Computed values

Task: estimate the mTASK result for the V(Se) (q = 0) defect (next to 1 Sn and 2 Ti) in a sheet of ZrTi2SnSe8 (24 atoms/cell).
Answer: calculated largest gap near EF 0.815 eV and calculated gap between the highest occupied and lowest unoccupied levels 0.815 eV

Q: What does mBJ give for rhombohedral BaPb2Nb2O8 [R3m]?
A: The electron effective mass m* is 2.06 m_e.

Q: What does GGA-PBEsol give for Co substituting for V in Nb4VC2N3 [P3m1] (1 in 4)?
A: The substitutional energy is 2.2 eV.

Task: estimate the HSE06 hybrid DFT result for tetragonal CaMgTe2Mo2O12 [P-4].
Answer: lowest photon energy hν with α ≥ 10 μm⁻¹ 4.338 eV, R(589 nm) 13.48 %, refractive index at 589 nm 2.160, extinction coefficient k at 589 nm 0.000, refractive index at 193 nm 2.219 and extinction coefficient k at 193 nm 0.784

Q: What does optB88-vdW give for orthorhombic Ti4GaN2 [Cmcm]?
A: The near-Fermi-level density of states (DOS, window half-width ≈ 0.4 eV) is 0.480 states/eV per atom.

Q: What does SG4 give for the Se(P) defect in hexagonal PdWP2 [P63/mmc] (sublattice concentration 1/16)?
A: The near-Fermi-level density of states (DOS, window half-width ≈ 0.4 eV) is 0.290 states/eV per atom.

Task: estimate the r2SCAN+D4 result for Ga8Te2Se3S3 [P1].
Answer: calculated largest gap near EF 0.848 eV and calculated gap between the highest occupied and lowest unoccupied levels 0.848 eV

Q: What does HSE06 hybrid DFT give for orthorhombic CsCaHClF [Pmmm]?
A: The B0 is 30 GPa.

Task: estimate the SCAN+rVV10 result for Rb2LaOsO6 [Fm-3m] (remark: doubtful: it includes the strain energy of another functional's geometry).
Answer: enthalpy of formation -2.1 eV atom⁻¹

Q: What does r2SCAN meta-GGA give for rhombohedral Ba2BiI [R-3m]?
A: The lattice constant a is 5.139 Å, the c lattice constant is 24.91 Å, the density is 5.340 g/cc, the mean distance to the closest neighbouring atom is 3.555 Å and the shortest interatomic distance is 3.483 Å.

Q: What does HSE06 hybrid DFT give for the P(Sb) defect in hexagonal Sr3BSbO3 [P63/mmc] (sublattice concentration 1/6) (remark: doubtful: it includes the strain energy of another functional's geometry)?
A: The substitutional energy is 0.3 eV.

Task: estimate the vdW-DF-C09 result for the (010) face of orthorhombic Mg5VRh6 [Cmmm] (t_film = 19.4 Å).
Answer: near-Fermi-level density of states (DOS, window half-width ≈ 0.2 eV) 0.444 states/eV per atom

Task: estimate the DFT-LDA result for Mo2Rh5Co [Amm2].
Answer: near-Fermi-level density of states (DOS, window half-width ≈ 0.4 eV) 0.845 states/eV per atom and largest on-site spin moment 0.001 μ_B

Q: What does HSE06 hybrid DFT give for orthorhombic Cd5Se2STe2 [Imm2]?
A: The average volume per atom is 31 Å³ per atom.

Q: What does r2SCAN meta-GGA give for rhombohedral SrAgCu2 [R3m]?
A: The average volume per atom is 22 Å³ per atom.

Task: estimate the r2SCAN+SOC result for the Pt(Ag) defect in tetragonal Pd5AgP [P4/mmm] (sublattice concentration 1/4) (remark: doubtful: it includes the strain energy of another functional's geometry).
Answer: substitutional energy 0.0 eV

Task: estimate the PBEsol+DMFT result for parahibbingite (H3Fe2O3Cl).
Answer: highest long-lived on-site d-electron moment in the paramagnetic (PM) phase 3.869 μ_B and instantaneous d-shell moment (maximum over sites) 3.886 μ_B

Task: estimate the r2SCAN+rVV10 result for a neutral Se vacancy (site 3 of 3) in La6PtSe5 [C2/m] (36-atom cell).
Answer: near-Fermi-level density of states (DOS, window half-width ≈ 0.4 eV) 0.660 states/eV per atom

Task: estimate the GGA-PBEsol result for the V(In) (q = 0) defect (site 1 of 2) in hexagonal AgIn [P6/mmm] (36 atoms/cell).
Answer: near-Fermi-level density of states (DOS, window half-width ≈ 0.4 eV) 0.342 states/eV per atom

Task: estimate the GGA-PBEsol result for tetragonal Ta3WMn2 [P4/mmm].
Answer: average volume per atom 15 Å³ per atom

Task: estimate the AM05 result for the (10-10) surface of MgZnSSe [P63mc] (10.4 Å film).
Answer: electron affinity 3.6 eV

Task: estimate the HSE06@PBE result for monoclinic InGaSSe [Cm].
Answer: calculated bandgap energy 1.9 eV

Task: estimate the r2SCAN meta-GGA result for Ba3GaO5 [I4/mcm].
Answer: lattice constant a 7.224 Å and c lattice constant 11.85 Å

Q: What does r2SCAN+SOC give for the (110) face of tetragonal SrCa2Au3 [P4/mmm] (t_film = 7.7 Å) (remark: doubtful: it includes the strain energy of another functional's geometry)?
A: The γ_surf is 0.7 J/m².

Q: What does GGA-PBEsol give for tetragonal MoWO6 [P4mm] (remark: doubtful: the cell and its end members may not have kept one structure)?
A: The mixing enthalpy with respect to P4/nmm WO3 and P4/nmm MoO3 is 3.289 meV/atom.

Task: estimate the MACE-MPA-0+D3(BJ) (machine-learned potential) result for rhombohedral MgCd3TeSe3 [R3m].
Answer: polycrystalline shear wave velocity 1.581 km s⁻¹ and elastic-constant Debye temperature TD 171.4 K

Q: What does LDA+U give for an atomically thin sheet of VPtSe4 (remark: doubtful)?
A: The electron affinity is 5.0 eV.

Task: estimate the HSE06 hybrid DFT result for the P(Se) (q = 0) defect (site 4 of 4) in triclinic KTiPSe5 [P-1] (relative to the pure elements, supercell of 32 atoms).
Answer: energy of formation 1.8 eV

Task: estimate the GGA-PBEsol result for the (110) surface of LaAuSn [F-43m] (4.9 Å film).
Answer: electron affinity 3.0 eV

Task: estimate the r2SCAN meta-GGA result for the Sn(Ga) defect in orthorhombic CsGaH4 [Pnma] (12.5% Sn-doped).
Answer: net spin magnetic moment per cell 1 μ_B and largest on-site spin moment 0.180 μ_B

Q: What does GGA-PBEsol give for the (110) surface of η-Mn3N2 [I4/mmm] (4.0 Å film) (remark: not the ground state)?
A: The magnetization M is 1.1 μB per atom.

Q: What does HSE06 hybrid DFT give for orthorhombic K2PdSe2 [Immm]?
A: The lattice constant a is 3.767 Å, the length of lattice vector b is 7.455 Å and the c lattice constant is 9.763 Å.